We ran HSE06 on r²SCAN+rVV10 geometries on polar orthorhombic (Pca21) Hf$_{0.5}$Zr$_{0.5}$O$_{2}$ with Sc on 3.12% of the cation sites and P on 3.12% of the cation sites (zero stress, single Hf$_{15}$Zr$_{15}$ScPO$_{64}$ SQS, homogeneous polarization switching via the tetragonal phase) (remark: not checked against measurements; the tetragonal structure is distorted) and found that its switching barrier is 53.4 meV per formula unit.